Calculated properties

We ran HSE06 hybrid DFT on a substitutional C impurity at the N site (next to 3 W and 3 Y) in YWN2 (Pnma, no. 62) (1 in 16) and found that its computed gap between the highest occupied and lowest unoccupied levels is 0.000 eV.

We ran r2SCAN+rVV10 on LuCuO2 (R-3m, no. 166) and found that its conduction-band effective mass is 0.68 mₑ.

When a neutral Mg vacancy in Li2MgMnF6 (R3, no. 146) (40-atom cell) is calculated with r2SCAN meta-GGA, the total magnetic moment per cell is 18 Bohr magnetons and the highest spin moment of any atom is 4.394 Bohr magnetons.

We ran DFT (PBEsol) on Sr2Ag3ZnAl4 (C222) and found that its electronic DOS in a window of about ±0.4 eV centered on the Fermi energy is 0.468 states/eV per atom.

When TiVO4 (P21/m) is calculated with SevenNet-l3i5 (machine-learned potential), the B0 is 78 GPa.

When In2Te4S (C2/m, no. 12) is calculated with r2SCAN0, the computed bandgap energy is 1.85 eV.

When a neutral Po vacancy (1-fold site) in PoS (P1, no. 1) (24-atom cell) is calculated with DFT (PBEsol) (remark: doubtful: a label or description may not fit the structure that was computed), the mean radial displacement of the defect's first coordination shell (positive outward) is -0.356 angstrom.

When Pt3AuZn4 (P4/mmm, no. 123) is calculated with SevenNet-l3i5 (machine-learned potential), the lowest ω_opt(Γ) (< 0 if imaginary) is 30.47 cm-1.

We ran r2SCAN+SOC on TaWC (P-3m1, no. 164) and found that its electronic DOS in a window of about ±0.4 eV centered on the Fermi energy is 0.328 states/eV per atom.

We ran optB88-vdW on a substitutional Co impurity at the Ni site (site 1 of 2) in RhNi3Al4 (P4/mmm, no. 123) (1 in 12) and found that its electronic DOS in a window of about ±0.4 eV centered on the Fermi energy is 0.475 states/eV per atom.

We ran WC on a neutral Ga vacancy (next to 10 Ga and 2 Mg) in MgGa5 (R32, no. 155) (24-atom cell) and found that its electronic DOS in a window of about ±0.4 eV centered on the Fermi energy is 0.382 states/eV per atom.

When HfZrAg (P4/nmm, no. 129) is calculated with BEEF-vdW, the electronic DOS in a window of about ±0.4 eV centered on the Fermi energy is 0.942 states/eV per atom.

When the MoCo2Al (110) surface (Fm-3m, no. 225) (4.1 Å film) is calculated with r2SCAN meta-GGA, the WF is 4.78 eV.

We ran DFT (PBEsol) on In3BiSe (P21/m, no. 11) and found that its volume per atom is 29.0 Å^3/atom.

When the CsAc2F7 (100) surface (Cmmm, no. 65) (3.9 Å film) is calculated with DFT (PBEsol), the surface energy is 0.41 J m⁻².

We ran MGGAC on a (10-10) film of Sr2Cu3Al6 (about 13 Å thick (on the ordered crystal's own axes), with Ag for the outermost Cu) and found that its WF is 3.15 eV.

When Al27Cu2Ni16 (C2/m, no. 12) (close pair) is calculated with HSE06 hybrid DFT, the electronic DOS in a window of about ±0.4 eV centered on the Fermi energy is 0.200 states/eV per atom.

We ran PET-OMat-S (machine-learned potential) on UCuBi2 (P4/nmm) (remark: not the ground state) and found that its volume per atom is 24.7 Å^3/atom.

When a neutral Se vacancy (site 6 of 7) in TaW3SSe7 (Cm, no. 8) (24-atom cell) is calculated with DFT-LDA (remark: doubtful: the cells may differ in a second way, such as a distortion that only some of them made, so their differences needn't come from the stated change), the electronic DOS in a window of about ±0.4 eV centered on the Fermi energy is 0.311 states/eV per atom.

We ran r2SCAN meta-GGA on the CuMnBiSe3 (001) surface (P21/m, no. 11) (16.5 Å film) (remark: not the ground state) and found that its valence band maximum below the vacuum level is 5.25 eV.

We ran DFT (PBEsol) on the Mg3La3Pt2Pd (10-10) surface (P-62m, no. 189) (6.6 Å film) and found that its surface energy is 1.11 J m⁻².

We ran DFT (PBEsol) on the neutral H interstitial in AgNCO (R3m, no. 160) (32-atom cell) and found that its total magnetic moment per cell is 1 Bohr magnetons and its highest spin moment of any atom is 0.291 Bohr magnetons.

We ran MVS on a (001) film of MgScPt (about 8 Å thick (on the ordered crystal's own axes), with Hf for the outermost Sc) and found that its computed bandgap energy is 0.00 eV.

We ran HSE06 hybrid DFT on Ti substituting for Ge in chalcopyrite ZnGeAs2 (I-42d) (1 in 10) and found that its a is 5.702 angstrom, its c lattice constant is 11.25 angstrom, its average distance from the impurity site to the 4 nearest atoms is 2.464 angstrom and its per-atom volume change ΔV/V0 is 0.347 %.

We ran HSE06+D3(BJ) on SiGeS4 (P21) (remark: doubtful: it includes the strain energy of another functional's geometry) and found that its SiS2–GeS2 mixing energy (P21/c endmembers as reference) is 0.442 meV/atom.

We ran DFT (PBEsol) on the Cr4N (010) surface (Fdd2, no. 43) (9.2 Å film) and found that its surface energy is 3.19 J m⁻².

We ran DFT (PBEsol) on neutral Fe on the Ni site in MoFeRhNi (I-4m2, no. 119) (36-atom cell) and found that its electronic DOS in a window of about ±0.4 eV centered on the Fermi energy is 0.866 states/eV per atom, its spin polarisation near the Fermi level is -15.44 %, its total magnetic moment per cell is 20.88 Bohr magnetons and its highest spin moment of any atom is 2.236 Bohr magnetons.

When a sheet of WSnS4 (C2/m, no. 12) (2 layers) is calculated with r2SCAN+D3(BJ) (remark: doubtful), the energy of cleavage is 0.36 J m⁻².

When ScPoBr (Pmmn, no. 59) is calculated with r2SCAN+D3(BJ)-ATM, the heat of formation is -1.57 eV atom⁻¹.

We ran DFT (PBEsol) on YRhInGa4 (P4/mmm, no. 123) and found that its electronic DOS in a window of about ±0.4 eV centered on the Fermi energy is 0.298 states/eV per atom.

When the V7Co (100) surface (I4/mmm, no. 139) (8.2 Å film) is calculated with HSE06 hybrid DFT (remark: doubtful: it includes the strain energy of another functional's geometry), the surface energy is 2.87 J m⁻².

When a substitutional Fe impurity at the Cu site in CuCNS (P63mc, no. 186) (1 in 8) is calculated with DFT (PBEsol), the total magnetic moment per cell is 3 Bohr magnetons and the highest spin moment of any atom is 2.478 Bohr magnetons.